crystal	system	theory	restoring force on O at 68.89 fs [eV/Å]
rearranged form of bare monoclinic HfO2(001)	recoil ejection of O from the surface, kick along the outward normal to the O atom, which has 2 O-Hf bonds to the surface and is outermost, 1.06 nm² cell at 0 K, one trajectory after a recoil of 10.43 eV	r²SCAN molecular dynamics	0.28